Simulation summary

* SmSI-type hafnium nitride chloride, neutral Hf monovacancy, 24-atom cell, from the pure elements: PBE+D3(BJ) energy of formation 12.19 eV
* ordered Ga0.5Al0.5N in Pm, monoclinic, neutral Ga on the Al site (site 2 of 4), 32-atom cell, from the pure elements: DFT (PBEsol) energy of formation 1.79 eV
* TiAs in P63/mmc, neutral Ti vacancy, 32-atom cell, As-rich: PET-OMAD-S (machine-learned potential) energy of formation 0.49 eV
* HfZr2CN2 in P3m1, trigonal, neutral Hf monovacancy, 24-atom cell, from the pure elements: DFT (PBEsol) energy of formation 5.80 eV